First-principles data

Crystal; Space group; Case; Method; Density of states within about 0.2 eV of the Fermi level [states/eV per atom]
Sc3RuPt2; -; (10-10) slab, parent-cubic {211} orientation, with a thickness of about 12 Å; hybrid DFT (HSE06); 0.380
NbMoN; P4/nmm; (100) surface, 12.3 Å film; hybrid DFT (HSE06); 0.382